First-principles data

- Co3B (tricobalt boride) in Pnma, (100) face, 5.1 Å film: r²SCAN+rVV10 D(E) averaged from about 0.2 eV below to about 0.2 eV above EF 0.670 states/eV per atom, spin polarisation near the Fermi level -40.97 %, maximum site-projected spin moment 1.904 μ_B
- V3GaO8 in P1, Se substitutional on O (site 6 of 8), 1 in 24: rMS-RPBEl (remark: doubtful: the cells may differ in a second way, such as a distortion that only some of them made, so their differences needn't come from the stated change) maximum site-projected spin moment 1.277 μ_B